Within PW6B95-D3(BJ)//ωB97X-D3(BJ), the gas-phase abstraction Al(C2H5)3 + F → Al(CH3CH)(C2H5)2 + HF (remark: the same calculation in ωB97M-V missed its lab check on activation energies; the saddle lies below the separated products) is found to have an enthalpic barrier at 298 K from infinitely separated reactants along the doublet reaction path of -201.3 kJ/mol. Within r²SCAN, the C(O)–Sr(Zr) complex in monoclinic zirconia (No. 14) (charge +2, at a 3-fold site of O, C1 symmetry, local vibrational mode: the 3rd highest of 3) (remark: the structure may be metastable in r2SCAN) is found to have a fraction of the mode's kinetic energy on one O atom 1.32 Å from the defect C atom of 0.44, a fraction of the mode's kinetic energy on one O atom 1.30 Å from the defect C atom of 0.41 and a kinetic energy distribution (KED) fraction for the C atom in the defect of 0.11. an ABC thermal ALD cycle for Ru on Ru(10-11) (A = Ru(dmbd)(CO)3, B = O2, C = H2) (doses: 10 Pa for 2 s then 100 Pa for 10 s then 100 Pa for 10 s, with 5 s purges, dmbd: 2,3-dimethylbutadiene) was studied in a mean-field microkinetic model on rev-vdW-DF2 (worse than guessing on published processes) (remark: this model missed its lab check; the precursor already loosens a ligand as it lands; the model has no sink for the precursor's carbon, so any that stays limits growth; saturation is unsure, as dense layers rebuild the surface; the precursor may go on decomposing, so the real window may end far lower; the film may be impure), where its bottom of the ALD process temperature window, scan of 50–400 °C equals 50 °C. a 2-atom Ti cluster on hydroxylated monoclinic HfO2(-111), with 2.3 terminal OH and 2.3 bridging OH per nm² (lowest-energy motif found, surface reactions not excluded) was studied in rev-vdW-DF2 (remark: the same calculation in r2SCAN+rVV10 missed its lab check; it reacts with the surface, and a lower structure may well be missing), where its formation energy per metal atom (reference: bulk metal) equals 1.82 eV and its E_b/n relative to isolated gas-phase atoms (positive = bound) equals 3.56 eV. Within rev-vdW-DF2//r²SCAN+rVV10, the removal of one surface atom as GaF3(g) on initially bare amorphous InGaZnO4 slab with 3.4 O/nm² removed and 2 F added in place of each (in-plane supercell area: 1.16 nm2) (remark: not checked against measurements; a rebuilt layer, which a real surface needn't reach; an upper bound; one patch of a glass that a learned potential made) is found to have a removal energy at the easiest site found, with any ligands taken from the surface of 5.33 eV. A Ga atom (bonded to 4 O; 3.64 Å from the defect) at an O vacancy (charge +2; the missing O was bonded to 3 In; nearest metals In at 2.2 Å, In at 2.4 Å, In at 2.7 Å, Ga at 2.8 Å and Zn at 3.3 Å) in amorphous multicomponent oxide with In, Ga and Zn cations in a mole ratio of 2:3:1 was studied in LAK on r²SCAN geometries (remark: such values missed their lab check; a learned potential made the glass), where its ⁷¹Ga quadrupolar coupling constant C_Q equals -13.4 MHz. Within r²SCAN, Y migration by the vacancy mechanism in RuSi (Pm-3m) (on Ru's site, paired with a vacancy of Ru) (remark: this method missed its lab check; may not be converged with the cell's size; an upper bound) is found to have an extrinsic diffusion activation energy (fixed vacancy concentration) of 2.51 eV. SiH2CH3 on the Ni/Si-terminated (111) surface of NiSi at an initial CO coverage of 8.6 nm⁻² (periodic surface cell of 1.16 square nanometres) was studied in RPBE//rev-vdW-DF2 (remark: the same calculation in rev-vdW-DF2 missed its lab check on clean surfaces; the surface itself rearranges; the layer rearranges into a higher form than its reference, and a lower one may exist), where its formation energy referenced to gas-phase CH4, SiH4 and H2 equals 1.05 eV and its ΔE_ads relative to the clean surface (positive = weaker adsorption) equals 1.20 eV. Within r²SCAN, an O atom (bonded to 3 In and 1 Zn; 3.49 Å from the defect) at interstitial H (charge +1; as a hydroxyl; nearest metals Zn at 2.4 Å, Zn at 2.6 Å, In at 2.7 Å, In at 2.9 Å and In at 2.9 Å) in a-InZnO (In:Zn = 2:1) (remark: not checked against measurements; a learned potential made the glass; without the cell's charged background, about 0.2 eV higher per unit of positive charge; with the core hole its sign may differ) is found to have an initial-state contribution to the O 1s binding energy shift from the average over O atoms in the defect-free film of 0.23 eV and an initial-state chemical shift of the O 1s XPS binding energy from the same atom's defect-free value of 0.50 eV. Si3H8 adsorbed on Si-terminated NiSi2(111) precovered with 8.7 Cl per nm² (1.15 nm² cell) was studied in rev-vdW-DF2 (remark: this method missed its lab check on clean surfaces; the surface itself rearranges), where its adsorption energy ΔE_ads (exothermic negative) equals -0.37 eV and its ΔE_ads relative to the clean surface (positive = weaker adsorption) equals 0.16 eV. Within LDA, La,P co-doped antipolar orthorhombic Pbca HfO2 with 3.12% La and 3.12% P on the cation sites (fully relaxed Hf30LaPO64 supercell, one special quasi-random structure) (remark: not checked against measurements) is found to have a shortest pseudocubic lattice parameter of 4.966 angstrom, an intermediate pseudo-cubic cell parameter of 5.039 angstrom and a longest pseudocubic lattice parameter of 5.201 angstrom. An O atom (bonded to 2 In and 1 Ga; 2.72 Å from the defect) at an O vacancy holding one H (charge -1; as H on metal; the missing O was bonded to 2 Ga; nearest metals Ga at 1.4 Å, Ga at 1.7 Å, Ga at 2.6 Å, In at 2.9 Å and In at 3.5 Å) in a-InGaO (In:Ga = 1:2) was studied in HSE06 on r²SCAN geometries (remark: such values missed their lab check; a learned potential made the glass; metals trap two of the electrons, and in HSE06 such forms are almost never as stable as charge +1), where its ¹⁷O QCC (C_Q) equals 5.44 MHz.